CrIr5(010) surface (#65), 22.7 Å thick by DFT-PBEsol → net magnetization 0.12 μB per atom
Ir2MnTe6, (010) film, film thickness ~8 Å, plane indexed on the ordered lattice, Rh replacing the outermost Ir atoms by DFT-r2SCAN → net magnetization 0.33 μB per atom
TiPdNiAu, (100) film, ca. 8 Å thick, outermost gold exchanged for silver by DFT-PBEsol → net magnetization 0.08 μB per atom
Fe6Ga(0001) surface (#166), 5.7 Å thick by DFT-r2SCAN → net magnetization 2.37 μB per atom
MgFeO2 (#123) by PBEsol+SOC → net magnetization 1.00 μB per atom
CoAg3Cu2 (#12) by DFT-PBEsol → net magnetization 0.25 μB per atom
Y2CoMnO6(010) surface (#14), 5.6 Å thick by DFT-PBEsol → net magnetization 0.60 μB per atom
Ru3Co3Cu2 (#25) by DFT-HSE06 → net magnetization 1.19 μB per atom